| Formula | Space group | Functional | Remark | Result |
|---|---|---|---|---|
| Y4P3 | #221 | r²SCAN | - | ρ 4.21 g/cm³; ΔE vs. competing phases 68 meV per atom; cohesive energy per atom 5.35 eV atom⁻¹; DOS at E_F 0.66 per eV per atom |
| TiSnO4 | Cmmm | an independent-particle absorption spectrum (r2SCAN, shifted to G0W0's gap) | - | Abbe value 25.9; polarization-dependent absorption edge shift 0.46 eV; photovoltaic efficiency limit for an absorber thickness of 500 nm 0.0 %; α at λ = 315 nm 0.06 per μm; Δn(315 nm) 0.255; refractive index n (λ = 315 nm) 2.44 |
| ZnAsSe3 | #148 | r2SCAN+rVV10 | - | conduction-band effective mass 0.34 m0 |
| Rb3TbF6 | R3 | r²SCAN | - | maximum electromechanical coupling coefficient k_t² 13.5 %; d_33,max 44.1 pC/N; e_33,max 0.54 C m⁻²; maximum e31,f 0.52 C m⁻²; maximum piezoelectric voltage constant g_33 429.1 mV m/N; largest ratio of the squared effective piezoelectric coefficient e31,f to the absolute permittivity 3.0 GPa |
| BaTeI | P21/c | r2SCAN+rVV10 | - | ρ 5.51 g/cm³; ΔE vs. competing phases -18 meV per atom; cohesive energy per atom 3.84 eV atom⁻¹ |
| NaLi2FeF6 | #146 | a switching path (energies and Berry phases in r2SCAN+U) | - | intrinsic coercive field 37.7 MV/cm |
| Mg2ZrNi9B6 | #21 | a learned potential, quasi-harmonic to first order, on a structure that the potential relaxed and DFT didn't | - | average linear thermal expansion coefficient at 300 K (machine-learning potential) 9.4 ppm/K; average coefficient of linear thermal expansion between 300 and 1000 K from a machine-learned interatomic potential 10.9 ppm/K; MLIP-predicted mode-averaged Gruneisen parameter at T = 300 K 1.72; thermal pressure coefficient αK_T at 300 K (MLIP) 5.73 MPa/K; MLIP-predicted coefficient of thermal expansion α_a at 300 K 9.5 ppm/K; b-axis CTE at 300 K (ML potential) 9.2 ppm/K |
| LiZn2O(BO3) | #7 | r²SCAN | - | conduction-band effective mass 0.43 m0 |
| TiTa4C5 | I4/mmm | r²SCAN | - | ρ 12.63 g/cm³; ΔE vs. competing phases 13 meV per atom; cohesive energy per atom 8.24 eV atom⁻¹; DOS at E_F 0.30 per eV per atom |
| Cs2CrSnCl6 | P4/mmm | r2SCAN+rVV10 | the magnetic order is undecided | maximum local magnetic moment 3.48 μ_B; saturation magnetisation μ_0M_s 0.00 T; Fermi-level spin polarization magnitude 0.0 %; energy gain of the FM state over the most stable alternative spin configuration -3.1 meV per magnetic atom |
| Rh2FeAl | Fm-3m | phonons alone in PBEsol, with the spins held in order, at 300 K | - | electron-phonon resistivity ρ_e-ph at T = 300 K 6.46 uOhm cm; electronic mean free path ℓ (300 K, phonon scattering only) 47.6 nm |
| Rb4Bi2O5 | #11 | r2SCAN+rVV10 | - | heat of formation -1.51 eV atom⁻¹ |
| Ag2PdO2 | Immm | HSE06 with spin-orbit coupling | - | E_inv (HSE06, negative for inverted bands) 3.13 eV; E_g (HSE06+SOC) 1.10 eV; HSE06 topological band gap 0.00 eV |
| Lu3GaZr2F20 | P1 | r2SCAN, of the electrons alone, at long wavelengths | - | n 1.457; linear birefringence 0.031 |
| CaGaGe | #194 | r2SCAN, from the optical spectrum | - | plasma frequency of the conduction electrons 2.24 eV |
| ErBO3 | R-3c | PBEsol, Reuss's bound at 300 K | - | PBEsol Reuss bulk modulus K_R at 300 K 146 GPa |